SnBa5Cl5 (space group C2/m, monoclinic) by r2SCAN+rVV10 => density of states at the Fermi energy 0.29 per eV per atom
TiSm3Sb5 (space group P6_3/mcm, hexagonal) by r2SCAN+rVV10 (remark: 4f levels left out) => calculated band gap with SOC 0.00 eV